MACE-MPA-0+D3(BJ) (machine-learned potential) predicts that orthorhombic europium(II) hydride(001) [Pnma] (10.4-Å-thick slab) has a surface energy of 0.94 J/m2. PBEsol gives monoclinic Ag4Cu(001) [C2/c] (9.2-Å-thick slab) a surface energy of 1.06 J/m2. vdW-DF-cx predicts that orthorhombic TaNb2W2Si10(010) [Fmmm] (8.0-Å-thick slab) (remark: doubtful: it includes the strain energy of another functional's geometry) has a surface energy of 2.45 J/m2. MS1 gives tetragonal Sc2MoSi2(100) [P4/mbm] (10.0-Å-thick slab) (remark: doubtful: it includes the strain energy of another functional's geometry) a surface energy of 2.28 J/m2. PET-OMat-S (machine-learned potential) predicts that tetragonal RhNi4(001) [I4/mmm] (8.7-Å-thick slab) has a surface energy of 2.42 J/m2. LDA gives tetragonal LaCuGa3(100) [I4mm] (6.4-Å-thick slab) a surface energy of 1.34 J/m2. PBEsol predicts that the (100) surface of BaYNO [Pca21] (3.6 Å film) has a surface energy of 0.78 J/m2. PBEsol predicts that β-cobalt pyroarsenate(110) [C2/m] (14.9-Å-thick slab) (remark: doubtful: the cells may differ in a second way, such as a distortion that only some of them made, so their differences needn't come from the stated change) has a surface energy of 0.57 J/m2. MACE-MPA-0+D3(BJ) (machine-learned potential) gives the (11-20) surface of Na2SrO2 [P-3m1] (7.5 Å film) a surface energy of 1.04 J/m2. HSE06 gives trigonal Pb2SnSeTe2(11-20) [P3m1] (6.7-Å-thick slab) a surface energy of 0.35 J/m2. r2SCAN predicts that orthorhombic Pd3AuIn(100) [Cmcm] (6.9-Å-thick slab) has a surface energy of 1.24 J/m2. PBEsol gives the (010) surface of Ca2RhGeSn [C2/m] (6.6 Å film) a surface energy of 1.10 J/m2. r²SCAN+D3(BJ)-ATM predicts that tetragonal Ti2Rh(001) [I4/mmm] (14.5-Å-thick slab) has a surface energy of 3.10 J/m2. PBEsol gives tetragonal CaZn2Sn2(100) [I4/mmm] (9.0-Å-thick slab) a surface energy of 0.58 J/m2. PET-OMAD-S+D3(BJ) (machine-learned potential) gives orthorhombic YTaIr2Sb2(100) [Pmn2_1] (11.2-Å-thick slab) a surface energy of 2.15 J/m2. LDA gives rhombohedral Pd2NiSn4(10-11) [R-3m] (14.4-Å-thick slab) (remark: doubtful: it includes the strain energy of another functional's geometry) a surface energy of 1.06 J/m2. LDA gives tetragonal Zr3In2Al(110) [P4/mmm] (8.7-Å-thick slab) (remark: doubtful: it includes the strain energy of another functional's geometry) a surface energy of 1.62 J/m2. PET-MAD-S 1.6 (machine-learned potential) predicts that the (010) surface of K2Li2HfSe4 [C2/m] (6.0 Å film) has a surface energy of 0.61 J/m2. PBEsol gives monoclinic Cs2K2OsO4(010) [C2/m] (6.4-Å-thick slab) a surface energy of 0.37 J/m2. LDA predicts that the (10-10) surface of Ti2InN [P63/mmc] (7.9 Å film) (remark: doubtful: it includes the strain energy of another functional's geometry) has a surface energy of 2.57 J/m2. PBEsol predicts that tetragonal Mg2IrSi2(100) [P4/mbm] (12.4-Å-thick slab) has a surface energy of 1.74 J/m2. LDA gives cubic BaMgGe(110) [P2_13] (15.3-Å-thick slab) (remark: doubtful: it includes the strain energy of another functional's geometry) a surface energy of 0.65 J/m2. PET-OMAD-S (machine-learned potential) predicts that tetragonal Ti2V2Ir(101) [I4/mmm] (11.9-Å-thick slab) has a surface energy of 2.56 J/m2. HSEsol predicts that orthorhombic Ti3Sn(110) (5.0-Å-thick slab) (remark: doubtful: it includes the strain energy of another functional's geometry) has a surface energy of 1.78 J/m2.